Calculated properties

Task: estimate the vdW-DF2 result for triclinic LiCuInAlTeS3 [#1].
Answer: ΔH_mix relative to LiCuInAlTe4 (I-4) and LiCuInAlS4 (I-4) 29.89 meV/atom

Task: estimate the evGW@r²SCAN result for ScAl5N6 [P-4m2] (+1.6% biaxial strain in the (110) plane, other dimensions held).
Answer: computed lowest direct band-gap energy E_dir 4.625 eV

Task: estimate the r²SCAN result for tetragonal YCoIn5 [#123].
Answer: ab-plane electron-phonon resistivity at 300 K 11.39 μΩ cm, c-axis resistivity due to electron-phonon scattering at 300 K 21.52 μΩ cm, electron-phonon interaction constant lambda 0.213 and electron mean free path at 300 K 14.77 nm

Task: estimate the r²SCAN result for orthorhombic ordered Hf0.75Zr0.25 [#65].
Answer: electron-phonon interaction constant lambda 1.037 and electron mean free path at 300 K 2.254 nm

Q: What does PET-OMat-S+D3(BJ) (machine-learned potential) give for monoclinic InAl2GaTeSe3 [#8]?
A: The shear modulus (VRH average) is 14.12 GPa, the Hill Young's modulus E_H is 35.88 GPa, the max. Γ phonon freq. (computed cell) is 362.1 cm^-1, the ΔH_mix relative to InGa3TeSe3 (Cm) and InAl3TeSe3 (Cm) is -14.27 meV/atom and the Poisson's ratio ν_H in the Hill approximation is 0.270.

Q: What does GGA-PBEsol give for hexagonal V2InN [#194]?
A: The formation enthalpy is -0.73 eV/atom.

Task: estimate the GGA-PBEsol result for L12 Pt3Sn (remark: without LO-TO splitting).
Answer: ω_max(Γ) 176 cm^-1

Task: estimate the HSE06+BSE result for orthorhombic GaAlB2N4 [#38] (biaxially strained by +1.6% in the (001) plane).
Answer: n_BSE(589 nm) 2.299

Q: What does HSE give for hexagonal Sc2Ni2Te [#187] (keeping the Y2Ni2Te lattice)?
A: The computed VBM–CBM gap is 0.00 eV.

Q: What does r²SCAN give for orthorhombic BeHF [#24]?
A: The max. Γ phonon freq. (computed cell) is 2068 cm^-1 and the ΔH_mix relative to BeH2 (I-42d) and BeF2 (I-42d) is 51.46 meV/atom.

Q: What does HSE06+D3 give for trigonal Sn3S2Se4 [#164] (biaxially strained by +1.5% in the (0001) plane)?
A: The computed lowest direct band-gap energy E_dir is 1.878 eV, the strain energy is 5.347 meV/atom and the mean in-plane normal stress in the tension-positive convention is 1.981 GPa.

Q: What does GFN1-xTB (tight binding) give for trigonal InGa4AlP6 [#156]?
A: The bulk elastic modulus is 71 GPa.